First-principles data

Compound & Space group & Method & Permittivity at 633 nm (ε1) & Permittivity at 633 nm (ε2) \\
\hline
ordered Ba0.5Ca0.5ZnGe & #164 & r2SCAN & 5.1 & 24 \\
PtHg2 & #123 & r2SCAN & -3.5 & 10 \\
Sr2IrAgC & #123 & r2SCAN & 0.35 & 12 \\
Ba4Pd3Cu & #25 & r2SCAN & 2.8 & 11 \\
Ba2PtAu3Ga4 & #115 & r2SCAN & -13 & 19 \\
Mg4Pd3Au2 & #12 & r2SCAN & -11 & 8.8 \\
Ca2RhCuGa & #44 & r2SCAN & -1.2 & 11 \\
Hf4C2SbTe & P-6m2 & r2SCAN & -2.4 & 15 \\
YScSi2 & Amm2 & r2SCAN & 6.9 & 14 \\
SrIn6Ga2 & #123 & r2SCAN & -29 & 26 \\
Ti4C3Sb & #194 & r2SCAN & -1.3 & 16 \\
Sc4AuC2Bi & #187 & r2SCAN & 10 & 14 \\
Ca2Rh4GaSn3 & #115 & r2SCAN & -7.4 & 14 \\
Mg3NiPd2 & P4/mmm & r2SCAN & -9.2 & 10 \\
Ta3MnB7 & #63 & r2SCAN & -5.9 & 25 \\
SrPd3P & Cm & r2SCAN & 4.1 & 16 \\